Sr3ZrTi2O9 (space group P-3m1, trigonal) / DFT-PBEsol / density: 5.237 g cm⁻³ / average nearest-neighbor distance: 2.118 Å / lattice parameter a: 5.614 Å / cell length c: 6.898 Å / average distance from the Sr site to its 12 nearest neighbors: 2.811 Å
Tl2Ga2Se3S (space group Fmm2, orthorhombic) / DFT-r2SCAN / density: 6.508 g cm⁻³ / average nearest-neighbor distance: 2.580 Å / lattice parameter a: 6.396 Å / b-axis lattice constant: 11.38 Å / cell length c: 11.46 Å / average distance from the Tl site to its 10 nearest neighbors: 3.391 Å
CrRhPd6 (space group P4/mmm, tetragonal) / DFT-PBEsol (remark: not the ground state; doubtful) / density: 11.56 g cm⁻³ / average nearest-neighbor distance: 2.709 Å / lattice parameter a: 5.435 Å / cell length c: 3.858 Å / average distance from the Rh site to its 12 nearest neighbors: 2.727 Å
Mg2Zn2S3Se (space group R-3m, rhombohedral) / DFT-r2SCAN / density: 4.198 g cm⁻³ / average nearest-neighbor distance: 2.581 Å / lattice parameter a: 3.675 Å / cell length c: 35.97 Å / average distance from the Zn site to its 6 nearest neighbors: 2.596 Å
Al2In2NPAs2 (space group Amm2, orthorhombic) / DFT-r2SCAN / density: 4.655 g cm⁻³ / average nearest-neighbor distance: 2.237 Å / lattice parameter a: 7.822 Å / b-axis lattice constant: 7.898 Å / cell length c: 11.05 Å
Y3Sc3AsSe5 (space group Cm, monoclinic) / DFT-r2SCAN / density: 5.394 g cm⁻³ / average nearest-neighbor distance: 2.727 Å / lattice parameter a: 6.887 Å / b-axis lattice constant: 11.97 Å / cell length c: 6.893 Å / angle between the a and c axes of the conventional cell: 109.3 degrees
La2RhIn4Pb2 (space group I4/mmm, tetragonal) / DFT-r2SCAN / density: 8.568 g cm⁻³ / average nearest-neighbor distance: 3.013 Å / lattice parameter a: 4.714 Å / cell length c: 21.88 Å / average distance from the Pb site to its 9 nearest neighbors: 3.322 Å
Mg2Ge2P3As (space group Pm), P1 order with 58% unlike pairs / DFT-r2SCAN / density: 3.277 g cm⁻³ / average nearest-neighbor distance: 2.372 Å / lattice parameter a: 6.853 Å / b-axis lattice constant: 8.117 Å / cell length c: 6.891 Å / angle between the a and c axes of the conventional cell: 107.0 degrees
SrAg6Si2 (space group P4/mmm, tetragonal) / DFT-r2SCAN / density: 7.699 g cm⁻³ / average nearest-neighbor distance: 2.687 Å / lattice parameter a: 4.411 Å / cell length c: 8.769 Å / average distance from the Sr site to its 16 nearest neighbors: 3.352 Å
WS2 (space group R-3m) / r2SCAN+D3(BJ) / density: 7.662 g cm⁻³ / average nearest-neighbor distance: 2.416 Å / lattice parameter a: 3.203 Å / cell length c: 18.15 Å / average distance from the W site to its 6 nearest neighbors: 2.416 Å [experiment: WS2 (tungstenite, P63/mmc): density = 7.75 g/cm³]
Mg2GdPd (space group I4/mmm, tetragonal) / DFT-PBEsol / density: 6.462 g cm⁻³ / average nearest-neighbor distance: 2.967 Å / lattice parameter a: 4.941 Å / cell length c: 6.573 Å / average distance from the Pd site to its 8 nearest neighbors: 2.967 Å
La2FeTiSe6 (space group Fm-3m, cubic) / DFT-PBEsol / density: 6.364 g cm⁻³ / average nearest-neighbor distance: 2.576 Å / lattice parameter a: 9.629 Å / average distance from the Ti site to its 6 nearest neighbors: 2.458 Å
Mg2Zr3O8 (space group C2/m) / DFT-r2SCAN / density: 4.452 g cm⁻³ / average nearest-neighbor distance: 2.058 Å / lattice parameter a: 9.959 Å / b-axis lattice constant: 6.269 Å / cell length c: 5.469 Å / angle between the a and c axes of the conventional cell: 100.3 degrees
Ga3AlSb4 (space group Cm, monoclinic) / DFT-r2SCAN / density: 5.167 g cm⁻³ / average nearest-neighbor distance: 2.657 Å / lattice parameter a: 16.14 Å / b-axis lattice constant: 4.335 Å / cell length c: 7.502 Å / angle between the a and c axes of the conventional cell: 117.7 degrees
Na3MnO4 (space group I-42m, tetragonal) / DFT-HSE06 / density: 2.835 g cm⁻³ / average nearest-neighbor distance: 1.956 Å / lattice parameter a: 5.798 Å / cell length c: 6.548 Å / average distance from the Na site to its 4 nearest neighbors: 2.405 Å
RuRh4Si5 (space group Cmmm, orthorhombic) / DFT-PBEsol / density: 8.547 g cm⁻³ / average nearest-neighbor distance: 2.544 Å / lattice parameter a: 3.990 Å / b-axis lattice constant: 19.99 Å / cell length c: 3.182 Å / average distance from the Rh site to its 14 nearest neighbors: 2.721 Å
Ni4Ru3Al (space group Pmmm, orthorhombic) / DFT-r2SCAN / density: 9.761 g cm⁻³ / average nearest-neighbor distance: 2.564 Å / lattice parameter a: 3.639 Å / b-axis lattice constant: 3.640 Å / cell length c: 7.257 Å / average first-shell bond length around the Ni site: 2.697 Å
Co2NiAl3 (space group P3m1, trigonal) / DFT-PBEsol / density: 5.585 g cm⁻³ / average nearest-neighbor distance: 2.472 Å / lattice parameter a: 2.664 Å / cell length c: 12.46 Å / average distance from the Ni site to its 12 nearest neighbors: 2.562 Å
KAg2PSe4 (space group I222, orthorhombic) / DFT-r2SCAN / density: 4.758 g cm⁻³ / average nearest-neighbor distance: 2.458 Å / lattice parameter a: 6.897 Å / b-axis lattice constant: 7.226 Å / cell length c: 8.425 Å / average distance from the Ag site to its 2 nearest neighbors: 2.577 Å
TaP (space group P-6m2, hexagonal) / DFT-r2SCAN / density: 11.13 g cm⁻³ / average nearest-neighbor distance: 2.533 Å / lattice parameter a: 3.319 Å / cell length c: 3.314 Å / min. NN distance for Ta: 2.533 Å [experiment: TaP (I41md): density = 11.1 g/cm³]
Lu2Co3NiSi4 (space group I2_12_12_1, orthorhombic) / DFT-r2SCAN / density: 8.297 g cm⁻³ / average nearest-neighbor distance: 2.383 Å / lattice parameter a: 5.397 Å / b-axis lattice constant: 9.629 Å / cell length c: 10.75 Å
In3AlGa2N3Sb3 (space group P31m, trigonal) / DFT-r2SCAN / density: 5.862 g cm⁻³ / average nearest-neighbor distance: 2.178 Å / lattice parameter a: 6.755 Å / cell length c: 6.581 Å / average distance from the N site to its 4 nearest neighbors: 2.216 Å
Nb3CrC3 (space group R3m) / DFT-r2SCAN / density: 7.526 g cm⁻³ / average nearest-neighbor distance: 2.137 Å / lattice parameter a: 3.098 Å / cell length c: 29.21 Å / average distance from the Cr site to its 3 nearest neighbors: 1.971 Å
Mn2RhN (space group P-6m2, hexagonal) / DFT-r2SCAN / density: 9.503 g cm⁻³ / average nearest-neighbor distance: 2.105 Å / lattice parameter a: 2.634 Å / cell length c: 6.594 Å / average distance from the Rh site to its 12 nearest neighbors: 2.605 Å
Ti2Zr2S7Se (space group P3m1) / r2SCAN+D3(BJ) / density: 3.793 g cm⁻³ / average nearest-neighbor distance: 2.505 Å / lattice parameter a: 3.563 Å / cell length c: 23.16 Å / average distance from the Ti site to its 6 nearest neighbors: 2.455 Å
HfV3SiC2 (space group Cmcm, orthorhombic) / DFT-r2SCAN (remark: doubtful) / density: 7.574 g cm⁻³
MnPd2Pt9 (space group P4/mmm, tetragonal) / DFT-r2SCAN / density: 18.56 g cm⁻³ / average nearest-neighbor distance: 2.760 Å / lattice parameter a: 3.917 Å / cell length c: 11.80 Å / average distance from the Pd site to its 12 nearest neighbors: 2.783 Å
BaZnGa2Ge (space group C2, monoclinic) / DFT-r2SCAN / density: 6.205 g cm⁻³ / average nearest-neighbor distance: 2.789 Å / lattice parameter a: 6.458 Å / b-axis lattice constant: 19.40 Å / cell length c: 6.209 Å / angle between the a and c axes of the conventional cell: 121.1 degrees
La6MoO12 (space group R-3, rhombohedral) / DFT-r2SCAN / density: 6.139 g cm⁻³ / average nearest-neighbor distance: 2.188 Å / lattice parameter a: 10.29 Å / cell length c: 9.929 Å / average distance from the La site to its 6 nearest neighbors: 2.454 Å
CoAu2PdIn (space group P3m1) / DFT-PBEsol / density: 12.85 g cm⁻³ / average nearest-neighbor distance: 2.601 Å / lattice parameter a: 4.298 Å / cell length c: 5.446 Å / average distance from the Pd site to its 8 nearest neighbors: 2.791 Å
KTlCdZrS4 (space group I222) / DFT-HSE06 / density: 4.539 g cm⁻³ / average nearest-neighbor distance: 2.668 Å / lattice parameter a: 6.644 Å / b-axis lattice constant: 7.940 Å / cell length c: 7.980 Å / average distance from the Zr site to its 4 nearest neighbors: 2.422 Å
ReMoP2 (space group P6_3/mmc, hexagonal) / DFT-r2SCAN / density: 10.03 g cm⁻³ / average nearest-neighbor distance: 2.436 Å / lattice parameter a: 3.258 Å / cell length c: 12.40 Å / average distance from the Re site to its 6 nearest neighbors: 2.436 Å